With r2SCAN, we obtain for an O atom (bonded to 1 In, 1 Ga and 2 Zn; 3.87 Å from the defect) at an O vacancy holding one H (charge -1; as H on metal; the missing O was bonded to 3 In and 1 Zn; nearest metals In at 1.7 Å, Zn at 2.1 Å, In at 2.5 Å, In at 2.6 Å and In at 3.4 Å) in amorphous mixed oxide of indium, gallium and zinc in the atomic proportions 5:1:3 (remark: such values missed their lab check; a learned potential made the glass; it may ionize in a larger cell; metals trap two of the electrons, and in HSE06 such forms are almost never as stable as charge +1; the sign means little, as η is near 1) a ¹⁷O C_Q of -2.47 MHz and an asymmetry parameter η of the electric field gradient tensor of 0.93.
With r2SCAN, we obtain for an O atom (bonded to 1 In, 1 Ga and 1 Zn; 3.05 Å from the defect) at an O vacancy (charge +2; the missing O was bonded to 2 Ga and 1 Zn; nearest metals Zn at 2.3 Å, Ga at 2.5 Å, Ga at 2.7 Å, In at 3.3 Å and Ga at 3.8 Å) in reduced-density amorphous InGaZnO$_4$ (ρ = 5.24 g cm⁻³) (remark: such values missed their lab check; a learned potential made the glass; includes a lasting rearrangement of the glass) a ¹⁷O C_Q of 5.27 MHz and an asymmetry parameter η of the electric field gradient tensor of 0.29.
With LAK on r2SCAN geometries, we obtain for an O atom (bonded to 3 In; 3.07 Å from the defect) (the lower in coupling of 2 such) at interstitial H (charge -1; as H on metal; nearest metals In at 1.9 Å, In at 2.0 Å, Ga at 3.0 Å, In at 3.1 Å and In at 3.4 Å) in amorphous In-Ga oxide (In:Ga = 3:1) (remark: such values missed their lab check; a learned potential made the glass; usually not the lowest form at this charge; includes a lasting rearrangement of the glass) a ¹⁷O C_Q of 4.31 MHz.
With r2SCAN, we obtain for an O atom (bonded to 1 In, 1 Ga and 1 Zn; 2.79 Å from the defect) at an O vacancy holding one H (charge -1; as H on metal; the missing O was bonded to 2 Ga and 1 Zn; nearest metals Zn at 1.2 Å, Ga at 1.8 Å, Ga at 2.2 Å, Zn at 3.1 Å and Zn at 3.6 Å) in amorphous mixed oxide of indium, gallium and zinc in the atomic proportions 1:3:2 (remark: such values missed their lab check; a learned potential made the glass; metals trap two of the electrons, and in HSE06 such forms are almost never as stable as charge +1; includes a lasting rearrangement of the glass) a ¹⁷O C_Q of 4.46 MHz and an asymmetry parameter η of the electric field gradient tensor of 0.37.
Calculations on an O atom (bonded to 1 In and 3 Ga; 2.83 Å from the defect) at an O vacancy (charge +2; the missing O was bonded to 2 Ga and 1 Zn; nearest metals Zn at 2.0 Å, Ga at 2.2 Å, Ga at 2.3 Å, Ga at 2.5 Å and Ga at 3.3 Å) in amorphous mixed oxide of indium, gallium and zinc in the atomic proportions 2:1:1 with LAK on r2SCAN geometries (remark: such values missed their lab check; a learned potential made the glass; the sign means little, as η is near 1) yield a ¹⁷O C_Q of -2.77 MHz.
With r2SCAN, we obtain for an O atom (bonded to 2 In and 1 Ga at 1.87 to 2.17 Å) in amorphous In-Ga-Zn oxide (In:Ga:Zn = 1:1:4) (defect-free, quenched sample 1) (remark: such values missed their lab check; a learned potential made the glass) a ¹⁷O C_Q of 3.84 MHz and an asymmetry parameter η of the electric field gradient tensor of 0.40.
Calculations on an O atom (bonded to 1 Ga and 3 Zn; 2.86 Å from the defect) at an O vacancy (charge 0; the missing O was bonded to 2 In and 2 Zn; nearest metals Zn at 1.7 Å, In at 2.2 Å, In at 2.6 Å, Zn at 3.0 Å and Ga at 3.1 Å) in amorphous In-Ga-Zn oxide (In:Ga:Zn = 1:1:2) with HSE06 on r2SCAN geometries (remark: such values missed their lab check; a learned potential made the glass) yield a ¹⁷O C_Q of 2.51 MHz.
With HSE06 on r2SCAN geometries, we obtain for an O atom (bonded to 3 In; 2.69 Å from the defect) at an O vacancy (charge 0; the missing O was bonded to 3 In; nearest metals In at 1.4 Å, In at 2.1 Å, In at 2.2 Å, In at 3.2 Å and In at 3.6 Å) in amorphous mixed oxide of indium, gallium and zinc in the atomic proportions 10:1:1 (remark: such values missed their lab check; a learned potential made the glass) a ¹⁷O C_Q of 4.87 MHz.
Calculations on an O atom (bonded to 1 In, 1 Ga and 2 Zn at 1.91 to 2.08 Å) in amorphous mixed oxide of indium, gallium and zinc in the atomic proportions 2:2:1 (non-defective cell, melt-quench realization 2) with HSE06 on r2SCAN geometries (remark: such values missed their lab check; a learned potential made the glass) yield a ¹⁷O C_Q of -1.91 MHz.
With LAK on r2SCAN geometries, we obtain for an O atom (bonded to 1 Ga and 2 Zn; 1.99 Å from the defect) at interstitial H (charge +1; as a hydroxyl; nearest metals Zn at 2.6 Å, Ga at 2.7 Å, Zn at 2.8 Å, Zn at 2.8 Å and In at 2.9 Å) in amorphous In-Ga-Zn oxide (In:Ga:Zn = 5:1:6) (remark: such values missed their lab check; a learned potential made the glass) a ¹⁷O C_Q of -2.56 MHz.
With r2SCAN, we obtain for an O atom (bonded to 2 In and 1 Ga; 2.68 Å from the defect) at interstitial H (charge +1; as a hydroxyl; nearest metals In at 2.5 Å, Ga at 2.6 Å, In at 2.7 Å, In at 2.7 Å and In at 2.8 Å) in amorphous mixed oxide of indium, gallium and zinc in the atomic proportions 3:1:1 (remark: such values missed their lab check; a learned potential made the glass) a ¹⁷O C_Q of 5.56 MHz and an asymmetry parameter η of the electric field gradient tensor of 0.74.
Calculations on an O atom (bonded to 3 Ga at 1.82 to 1.96 Å) in amorphous Ga2O3 (defect-free, quenched sample 3) with HSE06 on r2SCAN geometries (remark: such values missed their lab check; a learned potential made the glass) yield a ¹⁷O C_Q of 5.08 MHz.